DFT results

With PBE0-D3(BJ)//ωB97X-D3(BJ), we obtain for the gas-phase ion-pair formation e⁻ + Si(OH)(OtBu)2 → Si(OH)(OtBu)⁺ + OtBu⁻ + e⁻ (remark: not checked against measurements) a thermodynamic threshold (T = 0 K) of 9.52 eV.
Calculations on an O atom (bonded to 2 Ga and 1 Zn at 1.82 to 2.00 Å) in amorphous InGaZnO_x (In/Ga/Zn molar ratio 1/2/1) (melt-quench model no. 2, without defects) with HSE06 on r2SCAN geometries (remark: such values missed their lab check; a learned potential made the glass) yield a ¹⁷O NMR quadrupolar coupling parameter C_Q of -4.20 MHz.
Calculations on the initial uptake of (1-ethyl-1,4-cyclohexadiene)(ethylbenzene)ruthenium after the inhibitor butanal (100 Pa; a full layer wherever it stays) on clean Ru(0001) vs. SiOCH modelled as methylated a-SiO₂ with 2.8 Si-CH₃/nm² and 1.4 OH/nm² (precursor pressure at the surface 10 Pa) with transition-state theory on rev-vdW-DF2//r2SCAN+rVV10 (no better than guessing on published processes) (remark: this method missed its lab check on sticking probabilities; first steps on ideal surfaces, not a film's selectivity; one patch of a glass that a learned potential made; the limits are for a further step that takes 1 s or no time; the slab may have a lower form; this approach missed its lab check on selectivity; uptake on Ru(0001) is rough; uptake on SiOCH may be too low) yield a minimum log10 ratio of the uptake rate on Ru(0001) to that on SiOCH at 150 °C of -9.6, a minimum log10 ratio of the uptake rate on Ru(0001) to that on SiOCH at 250 °C of -7.4, a minimum log10 ratio of the uptake rate on Ru(0001) to that on SiOCH at 350 °C of -5.8, an upper limit of log10(R_Ru(0001)/R_SiOCH) for uptake at 150 °C of -7.1, an upper limit of log10(R_Ru(0001)/R_SiOCH) for uptake at 250 °C of -2.7 and an upper limit of log10(R_Ru(0001)/R_SiOCH) for uptake at 350 °C of -0.5.
With LC-ωPBE-D3(BJ)/SMD//B3LYP-D4, we obtain for the B(OH)F-OSi(OH)₃ + HF reaction in water (B–O cleavage, borosilicate glass cluster model) (extra explicit waters: 3, etchant: 1 M, mechanism: associative) (remark: this method missed its lab check) a maximum Gibbs energy rise from the reactants or any on- or off-path minimum to a later transition state at 25 °C of 54.2 kJ mol⁻¹ and a per-bond log10 TST rate (rate in s⁻¹) for 1 M etchant at T = 25 °C of 3.3.
With HSE06 on r2SCAN geometries, we obtain for an O atom (bonded to 2 In and 1 Ga; 1.52 Å from the defect) at interstitial H (charge +1; as a hydroxyl; nearest metals Ga at 2.5 Å, In at 2.6 Å, In at 2.7 Å, In at 2.9 Å and Ga at 2.9 Å) in amorphous InGaZnO4 (remark: such values missed their lab check; a learned potential made the glass; includes a lasting rearrangement of the glass) a ¹⁷O NMR quadrupolar coupling parameter C_Q of -2.78 MHz.
With PBE0-D3(BJ), we obtain for the gas-phase reaction Si3H8 → Si(SiH3)2 + H2 an absolute value of the TS imaginary frequency of 612 cm^-1, a shortest Si-H distance in the transition state (breaking bond) of 1.577 Å, a longest Si-H distance in the transition state (breaking bond) of 1.656 Å and a H···H separation in the TS geometry for the nascent bond of 1.018 Å.
Calculations on a surface O atom (bonded to H and Si, and to Ga of the adsorbate; donating an H bond to O; 0.1 Å below the adsorbate-free surface's top heavy atom) beside the adsorbed product of the step Ga-O-H* + Hf(NMe2)4 → Ga-O-Hf(NMe2)3* + HNMe2 (earlier: GaMe3 binds at O-H and loses Me as CH4, then H2O replaces the grafted group's Me with OH, releasing CH4 (twice)) on α-cristobalite SiO2(101) with 4.9 single silanols per nm² (coverage 0.61 per nm²) with HSE06 ΔSCF on r2SCAN+rVV10 geometries (remark: its lab check passed, but had no case like this; the product may have lower forms) yield an O 1s binding energy (referenced to the vacuum level of the adsorbate-free surface, calibrated to one measured line) of 539.61 eV and an O 1s CLS relative to the substrate component of 1.66 eV.
With r2SCAN+rVV10, we obtain for the reaction Mo(CO)5* + H2 → Mo(CO)5(H2) (which leaves the surface) on Cu2O(100) with 5.6 bridging OH per nm² (a model of copper's native oxide), carrying the product of Mo(CO)6 → Mo(CO)5* + CO (1.43 nm² of surface per supercell) (remark: not checked against measurements) an activation barrier relative to the adsorbed state of 0.77 eV, a ΔE‡ relative to the separated reactants of 0.68 eV and a ΔE, separated reactants → adsorbed products of 0.34 eV.
Calculations on a Ga atom (bonded to 4 O at 1.85 to 1.87 Å) (the higher in coupling of 2 such) in amorphous Ga-Zn mixed oxide with a molar Ga-to-Zn ratio of 5:1 (melt-quench model no. 2, without defects) with DFT-r2SCAN (remark: such values missed their lab check; a learned potential made the glass) yield a ⁷¹Ga QCC (C_Q) of 19.0 MHz and an electric field gradient asymmetry parameter of 0.20.
With DFT-r2SCAN, we obtain for a Ta atom (bonded to 6 C at 2.20 to 2.27 Å; 4.4 Å into the electrode from the electrode's outer plane) in a stack of m-phase HfO₂(001) contacted on both sides by TaC(001) (remark: one small model of the interface) a net atomic charge of Ta from Bader analysis of the ground state of 2.03 e.
Calculations on Hᵢ-V_Sr in tetragonal strontium titanium oxide (charge 0, spin 1/2, about C1 symmetry, nucleus: O with 2 Ti at 1.88 to 1.98 Å and 3 Sr at 2.61 to 2.78 Å, 2.77 Å from the atom with the most spin) with r2SCAN on HSE06 geometries (remark: this charge is never the stable one; some of the distortion may be the host's own; the sign means little, as η is near 1) yield a ¹⁷O NQCC of -1.03 MHz.
Calculations on the aqueous cleavage of the Si-N bond of Si(NH2)F2-NH2 (a cluster model of silicon nitride) by HF with H3O⁺ (3 further explicit waters, etchant at 1 mol/L, its parts already together, an alternative to the lowest path found, associative path) with r2SCAN-D4/SMD//B3LYP-D4 (remark: this method missed its lab check; rough, as a constrained structure stands in for a saddle; ωB97M-V's Si-N barriers are far below those from measured etch rates) yield a Gibbs free energy of activation ΔG‡ at 25 °C for the greatest climb from the reactants or any previously reached minimum of 72.6 kJ mol⁻¹.
With r2SCAN+rVV10//rev-vdW-DF2, we obtain for adsorbed CoI₂ on Co(0001) (remark: the same calculation in rev-vdW-DF2 missed its lab check on binding energies) a ΔG of adsorption at 200 °C and a pressure of 10 Pa, harmonic adsorbate model of -2.79 eV, a ΔG of adsorption at 300 °C and a pressure of 10 Pa, harmonic adsorbate model of -2.52 eV and a ΔG of adsorption at 400 °C and a pressure of 10 Pa, harmonic adsorbate model of -2.25 eV.
With DFT-HSE06, we obtain for Asᵢ in HfZrO₄ (hafnium zirconate) (Cmmm, #65) (remark: a lower state may be missing; a charge may not be stable; the carriers may be the host's own; this method missed its lab check) a q_min (lowest stable charge state) of -5 e.
Calculations on a free-standing (100)-oriented anatase TiO₂ film (I41/amd, 7 cation layers thick) (without adsorbed species) with one-shot HSE06 on r2SCAN+rVV10 orbitals and geometries (remark: not checked against measurements; one-shot gaps come out too wide in this compound; the k-mesh can miss a band edge) yield an electron affinity averaged over both surfaces of 3.88 eV and a theoretical energy gap (counting any surface states) of 4.16 eV.
With r2SCAN+rVV10, we obtain for a top Al atom (originally bonded to 5 F) carrying 3 NMe2 (the surface has 3 F fewer) on AlF₃ in amorphous form (periodic surface cell, 1.39 nm² in area) (remark: one site of one small amorphous model) a Bader partial charge on the aluminum atom of 2.52 e, a total Bader charge on the ligands of -2.35 e, an outward displacement of the Al atom of 0.73 Å, a shortest Al-surface bond distance, d_min of 1.78 Å and a number of surface atoms still bonded to the Al atom of 1.
With DFT-HSE06, we obtain for Zrᵢ in diamond cubic elemental silicon (Fd3̄m, #227) (charge +2, spin 1, about C3v symmetry, nucleus: Si with 4 Si at 2.35 to 2.36 Å, 4.54 Å from the atom with the most spin, mean of 6 alike) a spin-up minus spin-down electron count in the atom's Voronoi cell of 0.008 electrons, a s-orbital spin population in the atom's PAW sphere of 0.002 electrons and an integrated d spin density inside the atomic PAW sphere of 0.001 electrons.
Calculations on one Ni atom replacing one Al atom 4.0 Å under the Al-terminated (110) face of Al₃Ta with r2SCAN+rVV10 on rescaled rev-vdW-DF2 geometries (remark: the same calculation in rev-vdW-DF2 missed its lab check on pure metals) yield a substitution energy E_sub (Ni from FM bulk Ni, Al to bulk Al) of 0.84 eV.
Calculations on MoCl₅* + H* → MoCl₄* + HCl* on Mo(110) (10.7 H/nm² precoverage) (slab area 1.12 × 10⁻¹⁴ cm² per cell) with r2SCAN+rVV10//rev-vdW-DF2 (remark: the same calculation in rev-vdW-DF2 missed its lab check on clean surfaces' barriers; the layer rearranges into a higher form than its reference, and a lower one may exist; an adsorbed state may be short-lived; it may split as it lands; a ligand has nearly left the adsorbed molecule; only an estimate, as no saddle converged) yield a ΔE‡ from the separately adsorbed reactants of 1.98 eV.
Calculations on hydroxylated β-Ga2O3(010), with 5.8 terminal OH and 5.8 bridging OH per nm², after adsorbing 1.5 HF per nm² (1.37 nm² cell) with r2SCAN+rVV10 (remark: from a provisional projection) yield a ⟨ICOHP⟩ of H–O bonds, added H bound to 1 O of -9.24 eV and an ICOBI_avg (H–O) for added H with 1 H–O bonds of 0.75.
With scalar-relativistic CCSD(T), we obtain for the isolated neutral In–W diatomic system (lowest state found, referenced to the free atoms) (remark: not checked against measurements; lacks spin-orbit coupling, which matters here) a pair interaction energy at an interatomic distance of 1.1 Å of 176.1 eV, a pair interaction energy at an interatomic distance of 1.2 Å of 116.1 eV, a pair interaction energy at an interatomic distance of 1.3 Å of 77.29 eV, a pair interaction energy at an interatomic distance of 1.4 Å of 51.26 eV, a pair interaction energy at an interatomic distance of 1.5 Å of 33.95 eV and a pair interaction energy at an interatomic distance of 1.6 Å of 22.42 eV.
With RPBE + a Boltzmann size-effect model, we obtain for hexagonal magnesium diboride (Fuchs–Sondheimer p = 0, no grain-boundary scattering, averaged over orientations) (remark: not checked against measurements; its bulk resistivity comes from a calculation that missed its lab check) a resistivity at 295 K for a film thickness of 5 nm of 15.7 uOhm cm, a resistivity at 295 K for a film thickness of 10 nm of 11.4 uOhm cm, a resistivity at 295 K for a film thickness of 20 nm of 9.04 uOhm cm and a resistivity at 295 K for a film thickness of 50 nm of 7.49 uOhm cm.
Calculations on interstitial Cu in alpha-Al2O3 (R-3c) with DD-RSH-CAM (remark: this charge state isn't settled) yield a shortest Cu–O bond length, q = -2 of 2.03 Å.
With HSE06-D3(BJ), we obtain for the band of the symmetric N-H stretch of hydrogen-bonded NH2 bonded to Si (6 modes per cell) on β-Si3N4(10-10) with 4.5 NH2 and 4.5 NH per nm² (1.3 nm² cell) (remark: not checked against measurements) an out-of-plane IR intensity per cell of 23 km/mol.
With PBE0-D3(BJ)/SMD//B3LYP-D4, we obtain for H₃PO₄-mediated Si–O bond scission in the SiO₂ model cluster Si(OH)₃-OSiF₃ in water (extra explicit waters: 3, etchant: 1 M, mechanism: associative) (remark: this method missed its lab check) a Gibbs free energy of the reactant complex relative to the separated reactants at 25 °C of 9.5 kJ mol⁻¹, a G_rel of the 1st TS (forming Si–O bond, 25 °C, zero at separated reactants) of 53.4 kJ mol⁻¹, a Gibbs free energy of the intermediate (adduct) relative to the separated reactants at 25 °C of 31.5 kJ mol⁻¹, a ΔG‡ of the second TS (Si–O scission with H transfer, 25 °C) measured from the separated reactants of 64.0 kJ mol⁻¹ and a free energy of the product complex with respect to the isolated reactants at 25 °C of 15.6 kJ mol⁻¹.
Calculations on the reaction CH3NCH2* → CH2NCH2* + H* on Ni-terminated δ-Ni2Si(100) (axes b < a < c) with optB88-vdW//rev-vdW-DF2 (remark: the same calculation in rev-vdW-DF2 missed its lab check) yield an energy barrier for the surface reaction from the adsorbed initial state of 0.79 eV and a TS energy vs. gas-phase reactant of -0.73 eV.
With PBE0-D3(BJ), we obtain for the gas-phase reaction ZrCp2Me2 + NH3 → ZrCp2Me(NH2) + CH4 (remark: not checked against measurements; the barrier from the reactants' complex may be much higher) a single-step enthalpy of the transition state relative to separated reactants at 298 K of 61.9 kJ mol⁻¹ and an entropy of activation at 298 K and 1 bar (elementary step, from separated reactants) of -164 J/(mol K).
Calculations on N_C-C_Si in 4H-carborundum (P6₃mc, #186) (4H polytype, charge +1, Cs symmetry, local vibrational mode: the highest of 3) with RPBE at r2SCAN's lattice (remark: may lie within the host's longitudinal optical band) yield a harmonic frequency ω of 1009 cm^-1.
With DFT-HSE06, we obtain for kingstonite (Rh₃S₄) (r2SCAN-optimized geometry with lattice parameters c < a < b) a ρ·λ (constant-MFP model, with ρ taken as 3/Tr σ) of 76.2 ×10⁻¹⁶ Ω m².
With LC-ωPBE-D3(BJ)/SMD//B3LYP-D4 with no outer waters, we obtain for the aqueous half-reaction [VOCl2(H2O)3] + H⁺ + e⁻ ⇌ [VCl2(OH)(H2O)3] (remark: the same calculation in ωB97M-V/SMD missed its lab check; the method's mean absolute error on like measurements is 0.44 V) a standard electrode potential relative to the standard hydrogen electrode (SHE) of 0.49 V.
Calculations on a Ti atom (bonded to 4 N, and to O of the surface) of intact adsorbed Ti(NMe2)4 on p(2×2)-O/Ir(111) (0.25 ML, fcc hollow) (θ = 0.98 nm⁻²) with r2SCAN ΔSCF on r2SCAN+rVV10 geometries (remark: its lab check passed, but had no case like this; partly dissociated, with a bond stretched by over 18%; its calibration, in a metal, may not carry over; less sure for a transition metal in a compound) yield a Ti 2p3/2 core-level binding energy (CLBE, Fermi-level reference, aligned to one measured peak) of 455.29 eV.
Calculations on surface decomposition of SiHI₃* to SiI₃* + H* on the Si termination of NiSi₂(111) with harmonic transition-state theory on rev-vdW-DF2 (remark: this method missed its lab check on barriers) yield a 200 °C forward rate constant, log10(k/s⁻¹) of 8.9, a 300 °C forward rate constant, log10(k/s⁻¹) of 9.6, a 400 °C forward rate constant, log10(k/s⁻¹) of 10.2, a log10 of the reverse rate constant in s⁻¹ at 300 °C, per site at unit coverages of 0.9 and a reactive sticking coefficient at 300 °C (log10) of -2.1.